DFT results

When orthorhombic RhPd3Sn2 intermetallic [Pmc2_1, No. 26] is calculated with DFT (r2SCAN), the interband imaginary permittivity ε″ at 0.5 eV is 56, the interband imaginary permittivity ε″ at 0.75 eV is 64, the interband imaginary permittivity ε″ at 1 eV is 53, the interband imaginary permittivity ε″ at 1.25 eV is 34, the interband imaginary permittivity ε″ at 1.5 eV is 26 and the interband imaginary permittivity ε″ at 2 eV is 18.

When triclinic CrLi4O12SbW2 [P1, No. 1] is calculated with r²SCAN+U, the formation energy per atom is -2.21 eV atom⁻¹.

We ran DFT (r2SCAN) on trigonal TbAl2Si2 (terbium aluminum silicide) [P-3m1, No. 164] and found that its bulk elastic modulus is 84 GPa.

When monoclinic C10H6Cl2N2O2 [P2_1/c, No. 14] is calculated with hybrid DFT (HSE06), the calculated minimum direct energy gap is 3.98 eV and the calculated electronic band gap E_g with SOC included is 3.43 eV.

When orthorhombic C3GdNa3O9 [Ama2, No. 40] is calculated with DFT (r2SCAN), the average Bader volume of Na is 8.2 Å³, the average Bader volume of Gd is 13.8 Å³, the average Bader volume of C is 3.4 Å³ and the average Bader volume of O is 15.3 Å³.

When trigonal Li13Sn5 intermetallic [P-3m1, No. 164] is calculated with DFT (r2SCAN), the unscreened free-electron (Drude) plasma energy is 3.95 eV, the minimum unscreened plasma energy over polarizations is 2.86 eV, the energy of the lowest plasmon mode is 12.30 eV, the solar-weighted absorptance of an optically thick sample is 52 %, the T_lum (film thickness 10 nm) is 44 % and the hyperbolic window width is 0.00 eV.

When Rb2TlTiI6 [P-1] is calculated with r²SCAN+U+rVV10, the m_h* at 18° from [101] is 1.7 m_0, the m_h* at 18° from [1−1−1] is 6.2 m_0 and the m_h* at 25° from [11−1] is 11 m_0.

We ran hybrid DFT (HSE06) on orthorhombic KThBr5 (potassium thorium bromide) [Cmcm, No. 63] and found that its calculated band gap is 4.49 eV.

We ran DFT (r2SCAN) on hexagonal Ti3Ni2RhGa3 intermetallic [P-62m, No. 189] and found that its perceptual lightness L* is 80, its a* value is -1, its yellowness (b*) is 3 and its chroma in the CIE L*a*b* colour space is 4.

When hexagonal SrLa2In6 intermetallic [P6/mmm, No. 191] is calculated with DFT (r2SCAN), the average Bader volume of Sr is 20.6 Å³, the average Bader volume of La is 26.0 Å³ and the average Bader volume of In is 31.1 Å³.

When trigonal Ga5GeLa3O14 [P321, No. 150] is calculated with DFT (r2SCAN), the K/G is 2.90, the longitudinal acoustic velocity is 6.02 km s⁻¹, the transverse speed of sound is 2.92 km s⁻¹, the average speed of sound is 3.28 km s⁻¹, the Θ_D is 417 K and the minimal lattice thermal conductivity (k_min) is 1.2 W/m·K.

When triclinic TlAg2MnCl6 (thallium silver manganese chloride) [P1, No. 1] is calculated with r²SCAN+U+rVV10, the worst-axis ρ_0λ is 285 ×10⁻¹⁶ Ω m² and the spin polarization of the current is 91 %.

We ran r²SCAN+U+rVV10 on monoclinic KNaMnCl4 (potassium sodium manganese chloride) [P2_1/m, No. 11] and found that its calculated band gap is 4.56 eV.

We ran DFT (r2SCAN) on orthorhombic Mg3CuSi2 (magnesium copper silicide) [Pnma, No. 62] and found that its worst-axis ρ_0λ is 27.6 ×10⁻¹⁶ Ω m².

We ran r²SCAN+SOC on rhombohedral Ca4MnTa3N8 (calcium manganese tantalum nitride) [R-3m, No. 166] and found that its magnetic anisotropy constant K is -0.22 MJ/m³, its magnetic anisotropy ΔE is -0.27 meV per magnetic atom and its spin magnetization is 0.28 T.

We ran DFT (r2SCAN) on Hf2NiPd [C2/m] and found that its abs. cross section per particle volume (small sphere in water, 400–700 nm) is 17 μm²/μm³ and its abs. cross section per particle volume (small sphere in water, 700–1350 nm) is 5.2 μm²/μm³.

We ran DFT (r2SCAN) on tetragonal Y2Fe3CoSi4 (yttrium iron cobalt silicide) [P-4m2, No. 115] and found that its orbital-resolved DOS at E_F for Y 4d (eV⁻¹ per Y atom) is 0.54, its orbital-resolved DOS at E_F for Fe 3d (eV⁻¹ per Fe atom) is 0.73, its orbital-resolved DOS at E_F for Co 3d (eV⁻¹ per Co atom) is 0.48 and its orbital-resolved DOS at E_F for Si 3p (eV⁻¹ per Si atom) is 0.18.

We ran DFT (r2SCAN) on monoclinic Ba2Ir2Sn intermetallic [C2/c, No. 15] and found that its calculated electronic band gap E_g with SOC included is 0.00 eV.

When hexagonal Mo3Se6Te2W [P-6m2, No. 187] is calculated with r²SCAN+rVV10 shifted to the HSE06 gap, the calculated absorption onset relative to the band gap is 0.58 eV, the E_onset (direct absorption, α = 10/μm) is 1.78 eV, the α_dir(589 nm) is 24 per μm and the ideal solar cell efficiency for a 0.5 μm thick absorber with direct absorption only is 17.2 %.

We ran r²SCAN+rVV10 on hexagonal CsK3ZnSb2 (cesium potassium zinc antimonide) [P6_3/mmc, No. 194] and found that its m_n* parallel to the (001) plane is 0.49 m_0 and its electron m* (∥ c) is 0.33 m_0.

We ran DFT (r2SCAN) on orthorhombic MgIr3 intermetallic [Imm2, No. 44] and found that its density of states at the Fermi level is 0.43 per eV per atom.

We ran DFT (r2SCAN) on trigonal BiInRuO6 (bismuth indium ruthenium oxide) [P-31c, No. 163] and found that its formation energy per atom is -1.23 eV atom⁻¹.

We ran DFT (r2SCAN) on rhombohedral Pa2AmO7 (protactinium americium oxide) [R-3m, No. 166] and found that its m_n* parallel to the (001) plane is 7.6 m_0.

We ran DFT (r2SCAN) on rhombohedral AuScS2 (gold scandium sulfide) [R-3m, No. 166] and found that its energy offset between the first and second valence bands is 0.00 eV.